Calculated properties

According to r2SCAN meta-GGA, a Sc6C2Bi3(101) slab (I4/mmm, no. 139) (slab thickness = 13.0 Å) has a work function of 3.20 eV.

According to r2SCAN meta-GGA, a Sc6AsS5(010) slab (C2/m, no. 12) (slab thickness = 11.0 Å) has a work function of 2.83 eV.

At the DFT-LDA level, a Ca5LaN4(100) slab (C2/m, no. 12) (slab thickness = 22.7 Å) shows a work function of 3.10 eV.

At the BLYP level, a BaPd2Ge(11-20) slab (P63/mmc, no. 194) (slab thickness = 10.9 Å) shows a work function of 2.42 eV.

At the HSE06 hybrid DFT level, a RhPd8(100) slab (I4/mmm, no. 139) (slab thickness = 8.2 Å) shows a work function of 4.73 eV.

According to r2SCAN meta-GGA, a slab model of the (110) surface of PdCd (slab thickness of about 11 Å) has a work function of 4.19 eV.

At the r2SCAN meta-GGA level, a LaNiGa(11-20) slab (P63/mmc, no. 194) (slab thickness = 6.4 Å) shows a work function of 3.37 eV.

At the r2SCAN meta-GGA level, a Zr2IrPtSi2(100) slab (Pmn21, no. 31) (slab thickness = 7.8 Å) shows a work function of 4.43 eV.

At the vdW-DF-C09 level, the (101) surface of Nb2Rh (I4/mcm) (6.0 Å film) shows a work function of 4.07 eV.

At the v2-sregTM level, a slab model of the (10-10) surface of HfZr2C3 (slab thickness ca. 11 Å, Miller indices {211} referred to the underlying cubic lattice) shows a work function of 3.63 eV.

At the r2SCAN+SOC level, a CsCl-type LaTl(110) slab (Pm-3m, no. 221) (slab thickness = 5.5 Å) shows a work function of 2.98 eV.

At the r2SCAN meta-GGA level, the (10-10) surface of Mg2Ag3In (P-3m1) (8.1 Å film) (remark: doubtful) shows a work function of 3.77 eV.

At the DFT (PBEsol) level, a slab model of the (100) surface of MgAg2Cu (~10 Å thick ({110} of the parent tetragonal lattice), outermost Ag replaced by Au) shows a work function of 4.31 eV.

At the HSE06 hybrid DFT level, a TiTa6W5(001) slab (Immm, no. 71) (slab thickness = 6.8 Å) shows a work function of 4.97 eV.

At the N12 level, a RuNi3Al4(110) slab (P4/mmm, no. 123) (slab thickness = 4.2 Å) shows a work function of 4.54 eV.

According to DFT-LDA, Br substituting for S (site 3 of 3) in a sheet of In2S3 (1 in 12) (remark: doubtful) has a work function of 4.68 eV.

According to r2SCAN+rVV10, a Sc2Ni2Si(100) slab (Immm, no. 71) (slab thickness = 5.8 Å) has a work function of 4.05 eV.

According to DFT (PBEsol), an Y2Ni2Sn(010) slab (Immm, no. 71) (slab thickness = 8.3 Å) has a work function of 3.99 eV.

At the r2SCAN+SOC level, an YPtSn(10-10) slab (P-62m, no. 189) (slab thickness = 19.3 Å) shows a work function of 3.31 eV.

According to DFT-LDA, a WRh3(100) slab (Pmmn, no. 59) (slab thickness = 10.8 Å) has a work function of 5.43 eV.

According to r2SCAN+rVV10, the (100) surface of beta-WB (Cmcm) (6.3 Å film) has a work function of 4.88 eV.

According to rev-vdW-DF2, a CaRuAsF(100) slab (P4/nmm, no. 129) (slab thickness = 6.0 Å) has a work function of 4.04 eV.

At the r2SCAN meta-GGA level, a Mg2Pt3Al(010) slab (Cmmm, no. 65) (slab thickness = 18.5 Å) shows a work function of 4.54 eV.

According to DFT-LDA, an Ag4Zn5(100) slab (I4/mmm, no. 139) (slab thickness = 12.4 Å) has a work function of 3.96 eV.

At the HSE06 hybrid DFT level, a Ca4LaSe5(110) slab (I4/mmm, no. 139) (slab thickness = 8.9 Å) shows a work function of 2.27 eV.

According to DFT (PBEsol), a La6CuSe5(010) slab (C2/m, no. 12) (slab thickness = 19.1 Å) has a work function of 2.73 eV.

At the r2SCAN meta-GGA level, the (001) surface of WV2O6 (P42/mnm) (4.3 Å film) shows a work function of 3.46 eV.

At the r2SCAN+D3(BJ) level, a freestanding sheet of TaMoSe4 (Pm, no. 6) (1 monolayer) shows a work function of 5.60 eV.

At the rVV10 level, a sheet of MnS2 (R-3m) (4 layers) shows a work function of 5.89 eV.

According to r2SCAN meta-GGA, a Sr6AlSb2(10-10) slab (P-62m, no. 189) (slab thickness = 22.4 Å) has a work function of 2.65 eV.

According to HSEsol, a slab model of the (001) surface of BaMg2Au (film thickness ~13 Å, plane indexed on the ordered lattice, Li replacing the outermost Mg atoms) has a work function of 2.80 eV.

According to DFT-LDA, a freestanding sheet of ZrReS4 (C2/m, no. 12) (number of layers: 2) has a work function of 5.85 eV.